* ordered AlAs₀.₅Sb₀.₅ in P4̄m2: PET-OMat-S (machine-learned potential) (remark: without LO-TO splitting) highest zone-center phonon 349 cm-1